Computed values

ωB97M-V//ωB97X-D3(BJ) predicts that the gas-phase dissociation Ti(NH2)⁺ → Ti⁺ + NH2 (remark: not checked against measurements; unsure, as CCSD(T) disagrees) has a dissociation energy at 0 K of 3.71 eV.

PBEsol on HSE06 geometries predicts that F_As in zinc-blende GaAs (space group F-43m, No. 216) (charge +1, spin 1/2, about Cs symmetry, nucleus: As with 4 Ga at 2.44 to 2.46 Å, 2.45 Å from the atom with the most spin, mean of 2 alike) (remark: this charge is never the stable one; the isotropic part lacks core polarization; in a test radical the isotropic part was over 25% off the all-electron value) has an isotropic ⁷⁵As hyperfine coupling a of 46.0 MHz and an axial ⁷⁵As hyperfine coupling b (A∥ = a + 2b) of 15.5 MHz.